DFT results

r²SCAN + SOC predicts that monoclinic C6H8Cl3NO [P21/c] has a r2SCAN gap with the coupling of 3.83 eV. r²SCAN + SOC predicts that triclinic C26H34N2O4 [P-1] has a r2SCAN gap with the coupling of 2.29 eV.